Q: What does DD-r²SCANH give for LiScS2 in R-3m?
A: The E_g^dir − E_g (DD-r2SCANH) is 1.10 eV.

Q: What does DD-r²SCANH with spin-orbit coupling give for Hg3Cd2Be5Te10 in C2?
A: The E_g^dir − E_g (DD-r2SCANH) is 0.00 eV.

Q: What does DD-r²SCANH with spin-orbit coupling give for NaBa8Al12SbO24 in Pm-3m?
A: The E_g^dir − E_g (DD-r2SCANH) is 0.00 eV.

Task: estimate the DD-r²SCANH with spin-orbit coupling result for Ca6Ga2As2Se5 in R3m.
Answer: E_g^dir − E_g (DD-r2SCANH) 0.12 eV

Task: estimate the DD-r²SCANH with spin-orbit coupling result for Na3Mg2TaO6 in C2/m.
Answer: E_g^dir − E_g (DD-r2SCANH) 0.13 eV

Q: What does DD-r²SCANH with spin-orbit coupling give for Al3TaN4 in P63mc?
A: The E_g^dir − E_g (DD-r2SCANH) is 0.00 eV.

Task: estimate the DD-r²SCANH with spin-orbit coupling result for Ir4Si3As2Te3 in Pc.
Answer: E_g^dir − E_g (DD-r2SCANH) 0.00 eV

Q: What does DD-r²SCANH give for Ca4H5(NH)(NH2) in Cm?
A: The E_g^dir − E_g (DD-r2SCANH) is 1.43 eV.

Q: What does DD-r²SCANH give for NaF in P63/mmc?
A: The E_g^dir − E_g (DD-r2SCANH) is 0.00 eV.

Q: What does DD-r²SCANH give for Ca5V3O13 in P-6?
A: The E_g^dir − E_g (DD-r2SCANH) is 0.02 eV.

Q: What does DD-r²SCANH with spin-orbit coupling give for Ba7Sr6Hg(O2)14 in P1?
A: The E_g^dir − E_g (DD-r2SCANH) is 0.01 eV.

Task: estimate the DD-r²SCANH result for NaSiB6 in Cmce.
Answer: E_g^dir − E_g (DD-r2SCANH) 0.32 eV

Task: estimate the DD-r²SCANH result for Be2BPN4 in I-4.
Answer: E_g^dir − E_g (DD-r2SCANH) 0.00 eV

Task: estimate the DD-r²SCANH with spin-orbit coupling result for chalcopyrite Ga2SbAs.
Answer: E_g^dir − E_g (DD-r2SCANH) 0.00 eV

Task: estimate the DD-r²SCANH with spin-orbit coupling result for SnAs2O7 in C2.
Answer: E_g^dir − E_g (DD-r2SCANH) 0.00 eV

Q: What does DD-r²SCANH with spin-orbit coupling give for scheelite SrWO4?
A: The E_g^dir − E_g (DD-r2SCANH) is 0.00 eV.

Q: What does DD-r²SCANH with spin-orbit coupling give for WO3 in Amm2?
A: The E_g^dir − E_g (DD-r2SCANH) is 1.14 eV.

Task: estimate the DD-r²SCANH with spin-orbit coupling result for Mg2TaN3 in C2/c.
Answer: E_g^dir − E_g (DD-r2SCANH) 0.77 eV

Task: estimate the DD-r²SCANH with spin-orbit coupling result for CaYGaGeO6 in P21.
Answer: E_g^dir − E_g (DD-r2SCANH) 0.10 eV

Q: What does DD-r²SCANH with spin-orbit coupling give for Si3As2O9 in I-43m?
A: The E_g^dir − E_g (DD-r2SCANH) is 0.00 eV.

Task: estimate the DD-r²SCANH with spin-orbit coupling result for Sr3Th3F16 in P31m.
Answer: E_g^dir − E_g (DD-r2SCANH) 0.00 eV

Task: estimate the DD-r²SCANH result for PNF2 in Cmc21.
Answer: E_g^dir − E_g (DD-r2SCANH) 0.00 eV

Task: estimate the DD-r²SCANH with spin-orbit coupling result for V2W2O11 in R-3m.
Answer: E_g^dir − E_g (DD-r2SCANH) 0.01 eV

Task: estimate the DD-r²SCANH with spin-orbit coupling result for Zn2As2O7 in P21/c.
Answer: E_g^dir − E_g (DD-r2SCANH) 0.05 eV